Calculated properties

1. uncovered TiN(100) surface, reaction SiH2I2 → SiH2I* + I* (dissociative adsorption), slab model with a 1.16 nm² lateral cell: r²SCAN+rVV10 (remark: not checked against measurements; its electronic state is in doubt) E_ads before reaction (negative = bound) -2.57 eV, ΔE_rxn from the separated reactants to the product -2.54 eV
2. (101)-oriented alpha-cristobalite SiO₂ with a silanol number of 4.9 OH/nm2 (all single silanols), reaction La-O-H* + LaCp3 → La-O-La(C5H5)2* + CpH (next cycle's ligand exchange; following O-H* + LaCp3 → O-La(C5H5)2* + CpH and then O-La(C5H5)2* + H2O → O-La(C5H5)(OH)* + CpH and then O-La(C5H5)(OH)* + H2O → O-La(OH)2* + CpH; the grafted La is bonded to two O and two OH of the surface), simulation box cross-sectional area: 1.63 nm2: RPBE//r²SCAN+rVV10 (remark: not checked against measurements; the reference surface relaxed to a lower form; the starting fragment isn't quite the equation's) adsorption energy E_ads of the reactant (negative = exothermic) -0.22 eV, overall reaction energy ΔE (isolated reactants → isolated products) -0.14 eV, reaction energy ΔE from non-interacting reactants to adsorbed products, desorption not included 0.20 eV, desorption energy of the gaseous byproduct -0.34 eV
3. In₂O₃(111) (bixbyite, Ia-3, clean surface), etch step CF3I(g) → CF3 (on 1 O) + I (on 3 In) (CF3I breaking its C-I bond), simulation box with 1.78 nm² in-plane area: r²SCAN+rVV10 (remark: not checked against measurements) adsorption energy E_ads before reaction (negative = exothermic) -0.86 eV, reaction energy ΔE_r (product relative to isolated reactants) -3.71 eV
4. clean AlSb(110), reaction H2S(g) → SH* + H* (dissociative adsorption; SH goes to the Al atom and H to the Sb atom) at two bonded surface atoms (bare Al and bare Sb), 1.61 nm² cell: ωB97M-V//r²SCAN+rVV10 (remark: not checked against measurements) E_ads before reaction (negative = bound) -0.93 eV, ΔE_rxn from the separated reactants to the product -0.80 eV